First-principles data

Task: estimate the HSE06 result for rock-salt ThC (remark: doubtful: it includes the strain energy of another functional's geometry).
Answer: formation energy per atom -0.40 eV/atom
When ThC (Fm-3m) is measured, the formation enthalpy is -29.6 kcal/mol (298.15 K, combustion calorimetry).

Task: estimate the WC result for Zr3SiO [#63] (remark: doubtful: it includes the strain energy of another functional's geometry).
Answer: formation energy per atom -1.62 eV/atom

Q: What does r2SCAN give for SrPtCuAs2 [#129]?
A: The formation energy per atom is -0.77 eV/atom.

Task: estimate the r2SCAN+D3(BJ) result for a 2D sheet of MgB2F8 [#12] (1L nanosheet).
Answer: formation energy per atom -3.26 eV/atom

Q: What does PBEsol give for beta-Li3TaO4?
A: The formation energy per atom is -2.56 eV/atom.

Task: estimate the r2SCAN+D3(BJ)-ATM+SOC result for CaMgAg5 [#119].
Answer: formation energy per atom -0.20 eV/atom

Q: What does PET-OMAD-S (machine-learned potential) give for Nb4B7C [P-6m2]?
A: The formation energy per atom is -0.55 eV/atom.

Task: estimate the WC result for BaAuSn [#187] (remark: doubtful: it includes the strain energy of another functional's geometry).
Answer: formation energy per atom -0.75 eV/atom

Task: estimate the LDA result for Sr4Pt2Cd6Al5Ga3 [#42] (remark: doubtful: it includes the strain energy of another functional's geometry).
Answer: formation energy per atom -0.40 eV/atom

Task: estimate the PET-MAD-S 1.6 (machine-learned potential) result for Sc6Rh5Ge [#71].
Answer: formation energy per atom -1.03 eV/atom

Task: estimate the N12 result for Hf2WGa3 [#166].
Answer: formation energy per atom -0.42 eV/atom

Q: What does r2SCAN+D3(BJ) give for VSe2H [#160]?
A: The formation energy per atom is -0.61 eV/atom.

Task: estimate the HSE06 result for BaGa3 [P63/mmc] (remark: doubtful: it includes the strain energy of another functional's geometry).
Answer: formation energy per atom -0.40 eV/atom

Task: estimate the r2SCAN result for Cd4SeTe3 [#38].
Answer: formation energy per atom -0.60 eV/atom

Q: What does r2SCAN give for Fe3Co2Si3 [#65]?
A: The formation energy per atom is -0.32 eV/atom.

Task: estimate the LDA result for SnGe2 [I41/amd].
Answer: formation energy per atom 0.06 eV/atom

Task: estimate the PBEsol result for Pb8Sn2S8TeSe [#38].
Answer: formation energy per atom -0.51 eV/atom

Q: What does HSE06 give for Sr4Si3GeF4 [#6]?
A: The formation energy per atom is -2.20 eV/atom.

Q: What does SOGGA11 give for Zr3TiTa4Ge4 [#38]?
A: The formation energy per atom is -0.71 eV/atom.

Q: What does MS-B86bl give for Au3SnBi3 [#148] (remark: doubtful: it includes the strain energy of another functional's geometry)?
A: The formation energy per atom is -0.03 eV/atom.

Q: What does PET-OMat-S (machine-learned potential) give for CoPtNi2SiGe [#44]?
A: The formation energy per atom is -0.37 eV/atom.

Q: What does PBEsol give for Ti4P5 [#87]?
A: The formation energy per atom is -0.97 eV/atom.

Task: estimate the r2SCAN result for ScCo2Mg [Cmcm] (remark: doubtful: the cells may be in different spin or electronic states, so their differences needn't come from the stated change).
Answer: formation energy per atom 0.05 eV/atom

Task: estimate the PBEsol result for AgPbSeF [P4/nmm].
Answer: formation energy per atom -1.03 eV/atom

Q: What does r2SCAN give for TaAlCoCu3 [#160]?
A: The formation energy per atom is -0.03 eV/atom.

Q: What does SevenNet-l3i5 (machine-learned potential) give for RbLi2F3 [#71]?
A: The formation energy per atom is -2.87 eV/atom.

Task: estimate the MACE-MPA-0 (machine-learned potential) result for TiV4Pt5 [P4/mmm].
Answer: formation energy per atom -0.62 eV/atom

Q: What does HSE06 give for Au2Cu2SnSb [#107] (remark: doubtful: it includes the strain energy of another functional's geometry)?
A: The formation energy per atom is -0.07 eV/atom.

Q: What does r2SCAN+D3(BJ) give for InGaTe2 [#164]?
A: The formation energy per atom is -0.41 eV/atom.

Task: estimate the vdW-DF3-opt1 result for Sc3HfCu2 [#123] (remark: doubtful: it includes the strain energy of another functional's geometry).
Answer: formation energy per atom -0.18 eV/atom

Q: What does LDA give for TaNb3C5 [#8] (remark: doubtful: it includes the strain energy of another functional's geometry)?
A: The formation energy per atom is -0.07 eV/atom.

Task: estimate the r2SCAN+SOC result for WRhPt [#44] (remark: doubtful: it includes the strain energy of another functional's geometry).
Answer: formation energy per atom -0.29 eV/atom